First-principles data

An In atom (bonded to 5 O; 3.21 Å from the defect) at interstitial H (charge -1; as a hydroxyl; nearest metals Ga at 2.4 Å, Ga at 2.4 Å, Zn at 2.5 Å, In at 3.1 Å and In at 3.2 Å) in amorphous InGaZnO4 quenched at 3 K/ps was studied in r²SCAN (remark: such values missed their lab check, which had only other elements; a learned potential made the glass; metals trap two of the electrons, and in HSE06 such forms are almost never as stable as charge +1; includes a lasting rearrangement of the glass; the sign means little, as η is near 1), where its ¹¹⁵In quadrupolar coupling constant C_Q equals 106 MHz and its quadrupole asymmetry parameter η equals 0.94.